* subsurface N_i in Cu(111), weakest-bound N at 9.9 atoms/nm² (5/cell), most stable site at 2.15–4.3 Å depth, others still adsorbed: r2SCAN+rVV10 on rescaled rev-vdW-DF2 geometries (remark: the same calculation in rev-vdW-DF2 missed its lab check on pure metals; the layer reconstructs the surface, and other reconstructions may be lower; metastable, as a structure with two adatoms bonded lies lower; reference state: metastable, as a structure with two adatoms bonded lies lower) energy with respect to surface-adsorbed N -0.97 eV
* Si-terminated TaSi2(10-12) with subsurface interstitial N, weakest-bound of 10 N_ads per cell (9.8 nm⁻²) taken to its lowest-energy N_sub site ≤ 2.15 Å deep, the rest remaining N_ads: BEEF-vdW on rescaled rev-vdW-DF2 geometries (remark: the same calculation in rev-vdW-DF2 missed its lab check on pure metals; the layer reconstructs the surface, and other reconstructions may be lower; metastable, as a structure with a displaced host atom lies lower) energy with respect to surface-adsorbed N 0.08 eV